Ge10Si3C3 (P3m1)
functional: DFT (PBEsol)
N(E) within ~0.4 eV of EF: 0.184 states/eV per atom

OsAl (Pm-3m), (110) surface, 10.6 Å film
functional: r2SCAN meta-GGA
mean distance to the closest neighbouring atom: 2.582 Å
vertical distance between the film's topmost and bottommost nuclei: 8.552 Å
minimum interatomic distance: 2.570 Å

CrIr5 (Cmmm), (010) face, 5.7 Å film
functional: HSE06 hybrid DFT
remark: doubtful: it includes the strain energy of another functional's geometry
E_surf: 3.15 J m-2

CdHg2Te3 (Pmm2), neutral vacancy on the mercury sublattice (VHg) (site 3 of 3), 24-atom cell
functional: HSE06 hybrid DFT
calculated largest gap near EF: 0.601 eV
calculated energy of the lowest unoccupied state relative to the highest occupied state: 0.000 eV

ordered K0.5Na0.5NbO3 (Pm), strontium on the potassium site (SrK), 1 in 4
functional: rMS-RPBEl
remark: doubtful: it includes the strain energy of another functional's geometry
substitution energy E_sub: -1.87 eV

BaY2O2 (I4/mmm)
functional: SevenNet-0 (machine-learned potential)
remark: doubtful: it relaxed to a cell whose proportions differ from the given one's by over 8%; without LO-TO splitting
maximum zone-center phonon frequency (no LO-TO splitting): 427 cm-1

WVS2Se2 (P1)
functional: r2SCAN meta-GGA
N(E) within ~0.4 eV of EF: 0.501 states/eV per atom

ScZrSnC (P-6m2)
functional: DFT (PBEsol)
N(E) within ~0.4 eV of EF: 0.351 states/eV per atom

AgAuCu2F12 (C2)
functional: r2SCAN meta-GGA
V/N: 12.0 Å^3/atom

A15 Nb3Ge, scandium on the germanium site (ScGe), 1 in 8
functional: r2SCAN+SOC
N(E) within ~0.4 eV of EF: 0.948 states/eV per atom

Pt2CoNiAl6 (Pm)
functional: DFT (PBEsol)
V/N: 14.7 Å^3/atom

Ti2FeRh2CuAl2 (P-4m2), neutral Fe-on-Cu antisite, 32-atom cell
functional: r2SCAN meta-GGA
N(E) within ~0.4 eV of EF: 0.357 states/eV per atom

ScPt2In (P4/mmm)
functional: HSE06 hybrid DFT
remark: doubtful: it includes the strain energy of another functional's geometry
ΔEf: -1.07 eV per atom

HfTaSi (I4/mmm), (001) face, 21.7 Å film
functional: r2SCAN meta-GGA
mean distance to the closest neighbouring atom: 2.726 Å
vertical distance between the film's topmost and bottommost nuclei: 19.21 Å
minimum interatomic distance: 2.704 Å

YPd9In2 (P4/mmm)
functional: r2SCAN meta-GGA
N(E) within ~0.4 eV of EF: 0.651 states/eV per atom

Sc2PBi (R3m)
functional: PET-OMAD-S (machine-learned potential)
frequency of the lowest Γ-point optical mode (negative values denote imaginary frequencies): 87.93 cm-1

CuAg3Sn2S4Se2 (P1)
functional: r2SCAN meta-GGA
average distance d_avg from Cu to the 4 nearest atoms: 2.336 Å

SnSi6C4Ge3 (P1), In substituting for Si (site 1 of 6), 1 in 18
functional: r2SCAN meta-GGA
substitution energy E_sub: -1.27 eV

MgScHfFe (P4mm), (110) face, 4.3 Å film
functional: r2SCAN meta-GGA
E_vac − EF: 3.65 eV

ordered HfS0.6SeTe0.4 (P3m1), neutral native selenium interstitial (Se_i), 45-atom cell, from the pure elements
functional: rVV10
E_f: 1.63 eV

ordered In0.375Al0.625P0.125As0.875 (R3m), neutral vacancy on the arsenic sublattice (VAs) (site 1 of 7), 48-atom cell, from the pure elements
functional: DFT (PBEsol)
remark: doubtful: it relaxed to a cell whose proportions differ from the given one's by over 8%
E_f: 3.83 eV

Mg2Zn2Al (P4/mbm), (100) face, 9.9 Å film
functional: DFT-LDA
E_vac − EF: 3.80 eV

Ti2GeO6 (P42/mnm), (001) face, 17.6 Å film
functional: HISS
electron affinity χ: 3.70 eV

WSe2, In substituting for W in a sheet, 1 in 12
functional: r2SCAN+D3(BJ)
total spin magnetic moment of the cell: 3 Bohr magnetons
highest spin magnetic moment among all atomic sites: 0.346 Bohr magnetons

Cs2CdGeTe4 (I-42m), (100) face, 18.0 Å film
functional: HSE06 hybrid DFT
electron affinity χ: 3.83 eV

BaSn3S4 (Pm)
functional: DFT (PBEsol)
calculated largest gap near EF: 0.709 eV
calculated energy of the lowest unoccupied state relative to the highest occupied state: 0.709 eV

ordered Ga2.5Al0.5N2P (R3), neutral native nitrogen interstitial (N_i), 24-atom cell
functional: r2SCAN meta-GGA
maximum atomic displacement in the host lattice: 0.567 Å

ordered Sn0.4Si0.2Ge0.4 (P1)
functional: HSE06 hybrid DFT
remark: doubtful: the average over energy may be far from the value at the Fermi level itself, and can even change the other way
N(E) within ~0.4 eV of EF: 0.026 states/eV per atom

SrCaNCl (R3m), (11-20) surface, 3.7 Å film
functional: HSE06 hybrid DFT
mean distance to the closest neighbouring atom: 2.402 Å
vertical distance between the film's topmost and bottommost nuclei: 2.240 Å
minimum interatomic distance: 2.197 Å

Mg2ZnO3 (P42/mmc), Al substituting for Zn, 1 in 8
functional: DFT-LDA
remark: doubtful: it includes the strain energy of another functional's geometry
substitution energy E_sub: -2.91 eV

Zr5RhZn4 (P4/mmm), (110) face, 4.7 Å film
functional: HSE06 hybrid DFT
E_vac − EF: 3.90 eV

FeIr7 (Fm-3m), neutral hydrogen interstitial (H_i), 32-atom cell, Ir-rich
functional: DFT (PBEsol)
E_f: 0.62 eV